lead diiodide, Pb-site Ag (Ag_{Pb}) in a sheet, substitution level 1/12
functional: PBEsol
WF: 6.09 eV